DFT results

Calculations on GdPtZn in Pnma, #62 with GGA-PBE yield a rigidity modulus of 27 GPa and a Young's modulus of 74 GPa.

With r²SCAN+rVV10, we obtain for CsNa2Au3As2 in R-3m, #166 a rigidity modulus of 14.5 GPa and a Young's modulus of 37.9 GPa.

Calculations on B4AsP3 in P-43m with r²SCAN yield a rigidity modulus of 163 GPa and a Young's modulus of 367 GPa.

Calculations on CaZnIn in P63/mmc, #194 with r²SCAN yield a rigidity modulus of 36.2 GPa and a Young's modulus of 86 GPa.

With r²SCAN, we obtain for BaP2N4 in Ima2, #46 a rigidity modulus of 67.5 GPa and a Young's modulus of 173 GPa.

Calculations on LaCuBiSb in P4/nmm, #129 with r²SCAN yield a rigidity modulus of 18 GPa and a Young's modulus of 51 GPa.

Calculations on Mg2ZnWO6 in R3, #146 with r²SCAN yield a rigidity modulus of 74.2 GPa and a Young's modulus of 194 GPa.

With GGA-PBE, we obtain for EuMgPd2 in P63/mmc a rigidity modulus of 26 GPa and a Young's modulus of 69 GPa.

With r²SCAN, we obtain for VNiPt in Imm2, #44 a rigidity modulus of 104.3 GPa and a Young's modulus of 275 GPa.

Calculations on Lu2Ni2Ge in Immm with r²SCAN yield a rigidity modulus of 44 GPa and a Young's modulus of 118 GPa.

Calculations on KAsF6 in R-3 with r²SCAN yield a rigidity modulus of 11 GPa and a Young's modulus of 28 GPa.

Calculations on Sc3Zr3N2S4 in P3m1 with r²SCAN yield a rigidity modulus of 108 GPa and a Young's modulus of 261 GPa.

With GGA-PBE, we obtain for Eu3Pt7B2 in R-3m, #166 a rigidity modulus of 63.1 GPa and a Young's modulus of 165 GPa.

With r²SCAN, we obtain for ordered Na0.5Li0.5AuGe in Imm2, #44 a rigidity modulus of 21 GPa and a Young's modulus of 57 GPa.

With r²SCAN, we obtain for NaBiV2O6 in I4mm, #107 a rigidity modulus of 33 GPa and a Young's modulus of 84 GPa.

With r²SCAN, we obtain for CeWC2 in Pnma a rigidity modulus of 124.4 GPa and a Young's modulus of 314 GPa.

With r²SCAN, we obtain for LaAgSn in P63mc, #186 a rigidity modulus of 37 GPa and a Young's modulus of 93 GPa.

Calculations on NaIn2AlF6 in Fm-3m, #225 with r²SCAN yield a rigidity modulus of 12 GPa and a Young's modulus of 32 GPa.

With r²SCAN, we obtain for ScPtAs in Pnma, #62 a rigidity modulus of 57 GPa and a Young's modulus of 150 GPa.

Calculations on Ni2ZnP in Pmn21, #31 (spin-paired calculation) with r²SCAN yield a rigidity modulus of 64 GPa and a Young's modulus of 167 GPa.

With r²SCAN+rVV10, we obtain for Tl2SrSnS4 in P21212, #18 a rigidity modulus of 9 GPa and a Young's modulus of 24 GPa.

With r²SCAN, we obtain for Th3PbN in Pm-3m, #221 a rigidity modulus of 30 GPa and a Young's modulus of 81 GPa.

Calculations on BaAl2O(BO3)2 in Cm, #8 (spin-paired calculation) with r²SCAN yield a rigidity modulus of 27 GPa and a Young's modulus of 70 GPa.

Calculations on B2 HfCo with r²SCAN yield a rigidity modulus of 86 GPa and a Young's modulus of 216 GPa.

With r²SCAN, we obtain for LuCuAs2 in P4/nmm a rigidity modulus of 48 GPa and a Young's modulus of 125 GPa.

Calculations on YNi2Ge2 in I4/mmm, #139 with r²SCAN yield a rigidity modulus of 55 GPa and a Young's modulus of 145 GPa.

Calculations on ZrNbNi2Ga2 in P-62m, #189 with r²SCAN yield a rigidity modulus of 83 GPa and a Young's modulus of 214 GPa.

Calculations on TlAl2F7 in Cmcm with r²SCAN+rVV10 yield a rigidity modulus of 39 GPa and a Young's modulus of 96 GPa.

With r²SCAN, we obtain for ZrReTc in R3m, #160 a rigidity modulus of 28 GPa and a Young's modulus of 80 GPa.

With r²SCAN, we obtain for Rb2Bi2(SeO3)3F2 in Cm a rigidity modulus of 18 GPa and a Young's modulus of 47 GPa.

With r²SCAN, we obtain for TiTa3C4 in Pm-3m, #221 a rigidity modulus of 233.4 GPa and a Young's modulus of 564 GPa.

With r²SCAN, we obtain for Y2ZnSb4 in I-4m2, #119 a rigidity modulus of 32 GPa and a Young's modulus of 81 GPa.